Simulation summary

According to r2SCAN meta-GGA, MgSn3O4 (space group Pmm2, No. 25) has a harmonic average of the effective mass of holes over crystal directions of 0.585 m_0.
At the r2SCAN meta-GGA level, Mg2Ge2As3P (space group C2, No. 5) shows a harmonic average of the effective mass of holes over crystal directions of 0.229 m_0, a highest Γ-point phonon frequency of the simulation cell of 362.3 1/cm and an energy relative to the composition-weighted average of MgGeP2 and MgGeAs2 in their I-42d forms of 2.051 meV/atom.
At the DFT (PBEsol) level, Au2AlBSe4 (space group I-4, No. 82) (remark: doubtful: the gap is so narrow that the bands may be inverted) shows a harmonic average of the effective mass of holes over crystal directions of 0.121 m_0.
According to optB86b-vdW, Al4P3As (space group Amm2, No. 38) has a harmonic average of the effective mass of holes over crystal directions of 0.326 m_0.
According to WC, NaLaAuP (space group F-43m, No. 216) has a harmonic average of the effective mass of holes over crystal directions of 0.588 m_0.
According to r2SCAN meta-GGA, AuGeAs (space group R3m, No. 160) has a harmonic average of the effective mass of holes over crystal directions of 0.216 m_0.
According to HSE06 hybrid DFT, HgZnSe2 (space group Pna21, No. 33) has a harmonic average of the effective mass of holes over crystal directions of 0.215 m_0.
According to r2SCAN meta-GGA, Mg2Zn3S4Se (space group Imm2, No. 44) has a harmonic average of the effective mass of holes over crystal directions of 0.607 m_0.
At the DFT-LDA level, CsKMg2As2 (space group P4mm, No. 99) shows a harmonic average of the effective mass of holes over crystal directions of 0.569 m_0.
At the DFT (PBEsol) level, SrLa2ZrO6 (space group R-3, No. 148) shows a harmonic average of the effective mass of holes over crystal directions of 1.713 m_0, a shear modulus (VRH average) of 51.27 GPa, an E_VRH of 130.5 GPa, a C11 of 210.7 GPa and a C12 of 96.06 GPa.
At the WC level, Ba3OS2 (space group P-3m1) shows a harmonic average of the effective mass of holes over crystal directions of 0.650 m_0.
At the DFT (PBEsol) level, Rb4TeHI (space group I4mm, No. 107) shows a harmonic average of the effective mass of holes over crystal directions of 1.177 m_0, a shear modulus (VRH average) of 6.58 GPa, an E_VRH of 16.77 GPa, a C11 of 21.81 GPa, a C12 of 4.84 GPa and a C13 of 8.79 GPa.
At the DFT (PBEsol) level, AgCu2VSe4 (space group P-42m, No. 111) shows a harmonic average of the effective mass of holes over crystal directions of 0.576 m_0, a shear modulus (VRH average) of 17.61 GPa, an E_VRH of 45.20 GPa, a C11 of 72.33 GPa and a C12 of 18.48 GPa.
According to r²SCAN+rVV10, SrCd5O6 (space group C2/m, No. 12) (remark: doubtful) has a harmonic average of the effective mass of holes over crystal directions of 0.944 m_0.
According to r2SCAN meta-GGA, CsGeO6I (space group P312) (remark: doubtful) has a harmonic average of the effective mass of holes over crystal directions of 2.868 m_0.
At the mBJ level, BeOsGe (space group I4mm, No. 107) (remark: doubtful) shows a harmonic average of the effective mass of holes over crystal directions of 0.181 m_0.
According to DFT (PBEsol), In4AlP5 (space group I-4m2, No. 119) has a harmonic average of the effective mass of holes over crystal directions of 0.175 m_0, a shear modulus (VRH average) of 34.40 GPa, an E_VRH of 88.77 GPa, a C11 of 124.6 GPa and a C12 of 32.80 GPa.
According to r2SCAN meta-GGA, HfZr3O8 (space group P1, No. 1) has a harmonic average of the effective mass of holes over crystal directions of 1.922 m_0, a highest Γ-point phonon frequency of the simulation cell of 728.6 1/cm and an energy relative to the composition-weighted average of HfO2 and ZrO2 in their Pca21 forms of 0.205 meV/atom.
At the r2SCAN meta-GGA level, Cd3Mg3S5Te (space group P3m1) shows a harmonic average of the effective mass of holes over crystal directions of 0.350 m_0.
At the HLE17 level, Sr2CaSnTe4 (space group P2/m, No. 10) shows a harmonic average of the effective mass of holes over crystal directions of 0.829 m_0.
According to MS2, CaMgSe2 (space group R3m) has a harmonic average of the effective mass of holes over crystal directions of 0.454 m_0.
At the r2SCAN meta-GGA level, SrAg2Se2 (space group I4/mmm) shows a harmonic average of the effective mass of holes over crystal directions of 0.818 m_0.
According to optB88-vdW, Tl3PS3 (space group R3m, No. 160) has a harmonic average of the effective mass of holes over crystal directions of 0.667 m_0.
According to DFT (PBEsol), NaK3S2 (space group P-4m2, No. 115) has a harmonic average of the effective mass of holes over crystal directions of 3.099 m_0, a shear modulus (VRH average) of 8.68 GPa, an E_VRH of 23.04 GPa, a C11 of 34.34 GPa and a C12 of 19.06 GPa.